Simulation summary

hybrid DFT (HSE06) gives an Os_{Ga} center in gallium phosphide (GaP) (charge 0, spin 1/2, about C3v symmetry, nucleus: Os with 4 P at 2.27 to 2.30 Å, part of the defect and with the most spin) (remark: transition-metal guests' couplings missed their lab check; much of the isotropic part may be the PAW potential's error; the PAW potential made test molecules' isotropic parts too large; the orbital term is left out, and may be large; the isotropic part lacks core polarization; in a test radical the isotropic part was over 25% off the all-electron value) a principal value of A(¹⁸⁹Os) with the smallest absolute value of 79.2 MHz, a principal value of A(¹⁸⁹Os) of intermediate magnitude of -198 MHz and a principal ¹⁸⁹Os hyperfine coupling constant of largest magnitude of -198 MHz.
DFT (LDA) predicts that rutile TiO2 with 4 interstitial H and 1 Ti vacancy in 16 formula units (lowest arrangement found, stress-free, space group P1, the ideal rutile cell's axes a ≤ b) (remark: not checked against measurements; the rutile cell can't hold a distortion that may lower it; undoped rutile TiO2 comes out much too soft; includes local shifts around the defects) has an average Ti polar off-centering along a of 0.027 Å, an average Ti polar off-centering along b of 0.015 Å and an average Ti polar off-centering along c of 0.027 Å.